First-principles data

Crystal; Symmetry; System; Theory; Result
C2H2N2S2; Pbca, no. 61; under 1.5 GPa pressure; r²SCAN+D3(BJ); "maximum first-shell H–neighbour separation r_max 1.081 Å; relative volume variation -8.690 %"
Pt3Pd3Ge8; P2/m, no. 10; P2/m ordering, 0% unlike pairs; PET-OMat-S (machine-learned potential); energy per atom referenced to the P2/m-ordered phase with 100% unlike pairs 3.960 meV/atom
YMg4Sr3; P4/mmm, no. 123; -; DFT-HSE06; "elastic tensor component C33 33.35 GPa; elastic tensor component C44 23.83 GPa; Hill-averaged Poisson ratio 0.213; longitudinal acoustic velocity (polycrystalline average) 4.140 km s⁻¹; aggregate shear-wave velocity VS 2.499 km s⁻¹; θD from the mean sound velocity 252.2 K"
MoW4Nb; C2/m, no. 12; -; PBEsol+SOC; calculated band-gap energy 0.0 eV